Simulation summary

Task: estimate the r2SCAN+U result for Er2Ti2O7 in Fd-3m (remark: 4f moments left out).
Answer: magnetic moment 0.00 μB per atom

Q: What does r2SCAN+rVV10 give for Tl6W2TeO18 in P3?
A: The magnetic moment is 0.00 μB per atom.

Q: What does r2SCANh give for PdSiSe in Pca21?
A: The magnetic moment is 0.00 μB per atom.

Q: What does r2SCAN give for cubic pyrochlore calcium pyrotantalate?
A: The magnetic moment is 0.00 μB per atom.

Task: estimate the r2SCAN result for Zr15GeO32 in P1.
Answer: magnetic moment 0.00 μB per atom

Task: estimate the r2SCAN+rVV10 result for KTiW3Si8N16 in P-6m2.
Answer: magnetic moment 0.00 μB per atom

Task: estimate the r2SCAN+rVV10 result for Rb4ZnTe5 in C2/c.
Answer: magnetic moment 0.00 μB per atom

Task: estimate the r2SCANh result for TlCu12In6Al5S24 in C2.
Answer: magnetic moment 0.00 μB per atom

Task: estimate the r2SCAN result for HfZrTiN3 in P3112 (remark: the magnetic order is undecided).
Answer: magnetic moment 0.00 μB per atom

Q: What does r2SCAN give for Tm2SiO5 in P21/c (remark: 4f moments left out)?
A: The magnetic moment is 0.00 μB per atom.

Q: What does r2SCAN give for NaLi5O3 in P4/nmm?
A: The magnetic moment is 0.00 μB per atom.

Q: What does r2SCAN+rVV10 give for ordered Mg0.25Hg0.25Cd0.5Se in I-42m?
A: The magnetic moment is 0.00 μB per atom.